Computed values

crystalline silicon (Fd-3m) with 9.2×10²⁰ cm⁻³ of gallium impurities occupying 1.85% of the lattice sites (periodic array of neutral dopants, at the undoped r2SCAN lattice, no spin-orbit coupling) was studied in TASK on r²SCAN geometries (remark: not checked against measurements), where its calculated band gap E_g of the undoped host equals 1.024 eV.
tetragonal (P42/nmc) ZrO2 with Y on 6.25% of the cation sites, Ge on 3.12% of the cation sites and compensating vacancies on 1.56% of the O sites (stress-free, one quasi-random Zr29Y2GeO63 cell) was studied in r²SCAN+rVV10 (remark: not checked against measurements), where its B_H equals 201 GPa and its shear modulus (Voigt–Reuss–Hill average) equals 72 GPa.
The band of the bend of SiH bonded to Ge and two Si (mixed with the bend of SiH bonded to three Si; 3 modes per cell) at the reacting site before the step SiH2Cl2(g) → SiHCl2* + H* (at two bonded surface atoms (bare Ge and bare Ge)) on Si(110) covered with hydrogen except at the reacting site (1.3 nm² cell) was studied in r²SCAN+rVV10 (remark: not checked against measurements; this method's intensities are noisy on Si and Ge, and weak ones by twofold or more), where its out-of-plane IR intensity per cell equals 2.6 km/mol.
Within r²SCAN + T-matrix and Boltzmann transport, Mn on Si's site in beta-Si3N4 in P63/m (charge -2, 5 unpaired electrons, no free-carrier scattering, 1e20 defects/cm³, averaged over directions) (remark: this method missed its lab check on dopants that give free carriers; leaves out scattering by the defect's spin or reorientation; may not be converged in the phonon mesh; this method makes the pure crystal's conductivity far too high) is found to have a lattice thermal conductivity at 300 K with defect scattering from the mass difference only of 153 W m⁻¹ K⁻¹.
dissociative electron attachment to gas-phase WCl5(NCO) producing WCl5⁻ and NCO was studied in r²SCAN-D4//ωB97X-D3(BJ) (remark: not checked against measurements), where its thermodynamic threshold energy at 0 K equals -0.22 eV.
CH2NH* dissociation to CHNH* + H* on the Al3Sc(111) surface exposing both Al and Sc was studied in RPBE//rev-vdW-DF2, where its activation energy (E_a) relative to the adsorbed reactant state equals 0.72 eV and its transition-state energy relative to the gas-phase reactant equals -0.59 eV.
Within r²SCAN, an In atom (neighbours O at 2.11, 2.16, 2.20, 2.25, 2.25 and 2.26 Å; nearest metal Zn at 3.03 Å; 4.66 Å from the defect) at an O vacancy (charge +1; the missing O was bonded to 1 In, 1 Ga and 2 Zn; nearest metals Ga at 1.7 Å, Zn at 2.2 Å, In at 2.4 Å, Zn at 2.9 Å and Ga at 3.2 Å) in amorphous indium gallium zinc oxide with an atomic ratio of In:Ga:Zn = 1:1:2 (remark: a learned potential made the glass; this form is never the stable one in HSE06) is found to have a l = 0 component of the spin population in the atom's PAW augmentation sphere of 0.002 electrons, a p component of the local spin magnetization in the PAW sphere of 0.002 electrons and a d spin density integrated over the atom's PAW sphere of 0.001 electrons.
Within HSE, the (N_O–Mg_Si) defect complex in α-quartz silica (charge +2, spin 1/2, about C1 symmetry, nucleus: Si with 4 O at 1.60 to 1.69 Å, 2.65 Å from the atom with the most spin) is found to have a ∫(ρ↑ − ρ↓) dV over the atom's Voronoi cell of 0.023 electrons, a local s-channel spin population (PAW-sphere projection) of 0.009 electrons, an integrated p spin density inside the atomic PAW sphere of 0.015 electrons and a d-projected spin magnetization within the atom's PAW sphere of 0.004 electrons.
Within GGA-PBEsol, rutile TiO2 with 2 In for Ti and 2 F for O in 8 formula units (lowest arrangement found, stress-free, space group Amm2, the ideal rutile cell's axes a ≤ b) (remark: not checked against measurements; undoped rutile TiO2 comes out much too soft; includes local shifts around the defects) is found to have an average a-axis polar displacement of titanium atoms of 0.053 angstrom, a polar displacement parallel to b averaged over titanium sites of 0.053 angstrom, an average polar shift of Ti in the c direction of 0.000 angstrom and a polarization P from ionic displacements and formal charges of 7.9 μC/cm2.
Bis(ethylcyclopentadienyl)ruthenium adsorbed on a full inhibitor layer of diethyl sulfide (bound by Et2S → C4H9S* + ½ H2; 2.7 per nm²), less one molecule per cell, on clean (111) facet of Cu (1.48 nm² cell, gas at 10 Pa) was studied in transition-state theory on optB88-vdW//r²SCAN+rVV10 (remark: not checked against measurements; with estimated vibrations), where its log10 of the equilibrium fractional coverage by the intact molecule at 250 °C, ignoring reactions equals -3.8.
The initial uptake of dichlorobis(cyclopentadienyl)hafnium after the inhibitor aniline (100 Pa; a layer with a one-molecule gap in each cell wherever it stays) on bare W(110) versus amorphous Si3N4 with 4.3 NH2 and 4.3 NH per nm² (precursor at 10 Pa) was studied in transition-state theory on r²SCAN+rVV10 (no better than guessing on published processes) (remark: this method missed its lab check on sticking probabilities; first steps on ideal surfaces, not a film's selectivity; one patch of a glass that a learned potential made; the reference surface relaxed to a lower form; the slab has a lower form; this approach missed its lab check on selectivity; uptake on W(110) may be too high), where its log10[uptake rate on W(110) / uptake rate on Si3N4] at 150 °C equals 8.2 and its log10[uptake rate on W(110) / uptake rate on Si3N4] at 250 °C equals 7.1.
A C atom (bonded to H and 2 C; one of 2 alike) of intact adsorbed RuCp2 on uncovered (110) face of molybdenum (coverage 0.89 per nm²) was studied in PBEsol ΔSCF on r²SCAN+rVV10 geometries (remark: not checked against measurements; partly dissociated, with a bond stretched by over 18%), where its work-function-corrected C 1s BE shift (adsorbate-free surface Φ added) relative to C bonded to H, 2 C and Ru in gas-phase Ru(C5H5)2 equals -1.48 eV.
Within scalar-relativistic MP2, an isolated pair of neutral He and Zr atoms (lowest electronic state found, classical scattering by the repulsive part of the potential, by centre-of-mass energy) (remark: not checked against measurements) is found to have a σ_m at 100 eV of 1.64 Å², a σ_m at 300 eV of 0.814 Å², a σ_m at 1000 eV of 0.314 Å² and a σ_m at 3000 eV of 0.108 Å².
The point defect Ti_Sn in rutile tin dioxide in P4_2/mnm, no. 136 (charge +1, spin 1/2, about C2v symmetry, nucleus: Sn with 6 O at 2.05 to 2.10 Å, 4.76 Å from the atom with the most spin) was studied in DD-PBE0 on HSE06 geometries (remark: the isotropic part lacks core polarization), where its isotropic ¹¹⁹Sn hyperfine coupling constant A_iso equals 10.7 MHz and its anisotropic ¹¹⁹Sn hyperfine coupling constant b (A∥ = a + 2b) equals 0.40 MHz.
a (011) twin grain boundary in MnP-type NiSi decorated with interstitial F atoms (1.51 solute atoms per nm²) was studied in GGA-PBEsol (remark: not checked against measurements), where its most-stable-site segregation energy, bulk NiSi same-site reference, negative when bound equals -0.45 eV.
gaseous SiCl3SiHCl was studied in ωB97M-V//ωB97X-D3(BJ) (remark: not checked against measurements), where its electron affinity (adiabatic) equals 2.98 eV.
A surface W atom (bonded to 10 W, and to 2 C and Ru of the adsorbate; 0.1 Å above the adsorbate-free surface's top heavy atom) beside intact adsorbed RuCp2 on uncovered (110) face of tungsten (coverage 0.88 per nm²) was studied in r²SCAN on r²SCAN+rVV10 geometries (remark: partly dissociated, with a bond stretched by over 18%), where its ground-state q_Bader(W) equals 0.43 e and its final-state Bader charge of W, including the core-hole charge equals -0.17 e.
An ordered monolayer of the thiol C11H24OS (R-SH → RS* + ½ H2, R = 11-hydroxyundecyl) on bare TiN(100) (4.48 molecules per nm², 2 per cell) was studied in optB88-vdW on rev-vdW-DF2 geometries (remark: this kind of calculation missed its lab check; such changes were mostly too negative; noisy by about 0.05 eV), where its coating-induced work function change equals 0.93 eV.
Within ωB97M-V//r²SCAN+rVV10, the etch step *Hf + *OH + HI(g) → *Hf-I + H2O(g) (HI turning OH into H2O) on hydroxylated monoclinic HfO2(-111), with 2.3 terminal OH and 2.3 bridging OH per nm² (1.31 nm² cell) (remark: not checked against measurements; no saddle was found; the barrier from the intact adsorbed state is unknown) is found to have an overall barrier including desorption (largest rise from any state to a later one) of 1.20 eV.
AlH(CH3)F adsorbed on Al-terminated RuAl(100) was studied in rev-vdW-DF2, where its adsorbate Al–F bond length equals 1.84 angstrom and its adsorbate Al–H bond length equals 1.76 angstrom.
Within r²SCAN, an In atom (bonded to 5 O; 2.90 Å from the defect) at interstitial H (charge -1; as H on metal; nearest metals Ga at 1.6 Å, Zn at 1.7 Å, In at 2.9 Å, Zn at 3.0 Å and Zn at 3.5 Å) in InGaZnO4 with an amorphous structure (remark: such values missed their lab check, which had only other elements; a learned potential made the glass; usually not the lowest form at this charge; includes a lasting rearrangement of the glass) is found to have a C_Q (e²qQ/h) of ¹¹⁵In of 151 MHz and an EFG asymmetry parameter η of 0.82.
the reaction W(N(CH3)2)* + H* → W* + HN(CH3)2* on Si-terminated tetragonal WSi2(112) was studied in optB88-vdW//rev-vdW-DF2 (remark: the same calculation in rev-vdW-DF2 missed its lab check; only an estimate, as no saddle converged), where its E_a relative to separately adsorbed reactants equals 1.90 eV.
Within ωB97M-V//ωB97X-D3(BJ), the gas-phase unimolecular decomposition of the HfF3(OH) cation to HfF2(OH) + F⁺ (remark: not checked against measurements) is found to have a 0 K dissociation energy of 12.38 eV.
Within a collision-limit estimate on PBE0-D3(BJ), the gas-phase reaction Ta(vinyl)F4 → TaF4 + vinyl (remark: not checked against measurements) is found to have a log10 of an upper bound on the high-pressure rate constant in s⁻¹ at 200 °C of -15.9, a log10 of an upper bound on the high-pressure rate constant in s⁻¹ at 300 °C of -9.8 and a log10 of an upper bound on the high-pressure rate constant in s⁻¹ at 400 °C of -5.5.
The coherent twin boundary on (111) in BP in F-43m (a rotation twin) was studied in LDA on r²SCAN geometries (remark: not checked against measurements), where its fault energy per unit area equals -0.6 mJ/m².
Within rev-vdW-DF2, the reaction N2H4* → NH2NH* + H* on Mo/N-terminated β-Mo2N(001) is found to have a stretched N-H bond length in the TS geometry (bond breaking) of 1.45 angstrom, an imaginary frequency of the transition state (magnitude, rigid slab) of 1289 cm-1, a net charge on the adsorbate at the saddle point (Bader partitioning) of -0.39 e and a ZPE difference between transition state and initial state of -0.23 eV.
Within ωB97M-V without VV10//ωB97X-D3(BJ), gaseous Ni(PF3) (name: (trifluorophosphine)nickel) (remark: not checked against measurements) is found to have an isotropic static electronic polarizability of 8.01 Å^3.
A Zn atom (bonded to 4 O; 3.02 Å from the defect) at an O vacancy (charge +2; the missing O was bonded to 1 In, 1 Ga and 1 Zn; nearest metals In at 2.2 Å, Ga at 2.5 Å, Zn at 2.7 Å, Zn at 3.0 Å and Ga at 3.8 Å) in amorphous indium gallium zinc oxide with an atomic ratio of In:Ga:Zn = 1:3:2 was studied in HSE06 on r²SCAN geometries (remark: such values missed their lab check; a learned potential made the glass; includes a lasting rearrangement of the glass), where its QCC C_Q for Zn-67 equals 40.4 MHz.
Within HSE06 on r²SCAN geometries, a Zn atom (bonded to 4 O at 1.97 to 2.04 Å) in amorphous indium gallium zinc oxide with an atomic ratio of In:Ga:Zn = 2:2:1 (defect-free, quenched sample 5) (remark: such values missed their lab check; a learned potential made the glass) is found to have a QCC C_Q for Zn-67 of -11.4 MHz.
Within ωB97M-V/SMD//B3LYP-D4 with 12 explicit outer waters plus a DLPNO-CCSD(T) correction found without them, the solution-phase equilibrium [Zn(HO2)(H2O)5]⁺ ⇄ [Zn(HO2)(OH)(H2O)3] + H⁺ + H2O (solvent: water) (ligand, in any protonation state: peroxide) (remark: the same calculation in ωB97M-V/SMD missed its lab check; the method's mean absolute error on like measurements is 1.9 log units) is found to have a pKa (25 °C) of 8.1.
Within ωB97X-D3(BJ), the gas-phase protolysis Ir(MeCp)(cod) + HCl → Ir(cod)Cl + MeCpH (MeCpH: 1-methylcyclopentadiene, cod: 1,5-cyclooctadiene) is found to have an entropy of reaction at 298 K and 1 bar of 57.7 J/(mol K) and a change in zero-point energy on reaction of 7.5 kJ/mol.
the gas-phase dissociative electron attachment e⁻ + Hf(NH2)(NMe2)2 → Hf(NMe2)2 + NH2⁻ was studied in ωB97M-V//ωB97X-D3(BJ) (remark: not checked against measurements), where its thermodynamic threshold energy at 0 K equals 3.54 eV.